We ran DFT-r2SCAN on defect stannite Ga2Se4Zn and found that its shear modulus is 28 GPa and its elastic modulus (E) is 69 GPa.
When Cu4Dy4K2Se9 (space group C2/m, No. 12) is calculated with DFT-r2SCAN, the shear modulus is 30 GPa and the elastic modulus (E) is 76 GPa.
When STa6 (space group P-1, No. 2) is calculated with r²SCAN+rVV10, the shear modulus is 80 GPa and the elastic modulus (E) is 214 GPa.
When Pt2SiU (space group Pnma, No. 62) is calculated with DFT-r2SCAN, the shear modulus is 46 GPa and the elastic modulus (E) is 126 GPa.
We ran DFT-r2SCAN on GaSSc2 (space group Cmcm, No. 63) and found that its shear modulus is 60 GPa and its elastic modulus (E) is 149 GPa.
We ran r²SCAN+rVV10 on N4S4O2 (space group P21/c) and found that its shear modulus is 9 GPa and its elastic modulus (E) is 22 GPa.
When BiSc2Te (space group R-3m, No. 166) is calculated with r²SCAN+rVV10, the shear modulus is 39 GPa and the elastic modulus (E) is 97 GPa.
When alpha-Ti (NM calculation) is calculated with DFT-r2SCAN, the shear modulus is 53.6 GPa and the elastic modulus (E) is 139 GPa. Experiment gives Ti (P63/mmc) a shear modulus of 44.8 GPa (99.0% Ti) and a Young's modulus of 103 GPa (298 K, wire).
We ran DFT-r2SCAN on LaNiAg (space group Cmcm) and found that its shear modulus is 23 GPa and its elastic modulus (E) is 62 GPa.
We ran DFT-r2SCAN on Ca2IrO6Rh (space group P21/c, No. 14) and found that its shear modulus is 74 GPa and its elastic modulus (E) is 196 GPa.
We ran DFT-r2SCAN on O6Si2Zr (space group C2/c, No. 15) and found that its shear modulus is 57 GPa and its elastic modulus (E) is 144 GPa.
We ran DFT-r2SCAN on Au10Hf7 (space group Cmce, No. 64) and found that its shear modulus is 72 GPa and its elastic modulus (E) is 188 GPa.